DFT-HSE06 predicts that N_Si near the SiO2/Si(001) interface (Si side of interface 1, 8.9 Å in, site bound to 4 Si) (remark: one site in one model; shallow levels aren't counted) has a ground-state charge state in the p-type limit (E_F at the Si VBM) of 1 e and a stable charge state at the Si CBM of -1 e. TASK predicts that Hf_Si near the HfO2/Si(001) interface (0.4 Å deep in amorphous HfO2, measured from interface 2, the lower (001) face of Si, at a site with 2 O and 2 Si nearest neighbours) (remark: one site in one model; shallow levels aren't counted; includes a wider rearrangement of the stack) has a ground-state charge state in the p-type limit (E_F at the Si VBM) of 1 e and a stable charge state at the Si CBM of 0.00 e. TASK predicts that interstitial H in the HfSiO4/Si(001) interface region (0.1 Å into the amorphous HfSiO4 from interface 2, the lower (001) face of Si against HfSiO4, bonded to 2 Si at charge +1, bonded to 1 Si at charge -1) (remark: one site in one model; shallow levels aren't counted) has a ground-state charge state in the p-type limit (E_F at the Si VBM) of 1 e and a stable charge state at the Si CBM of -1 e.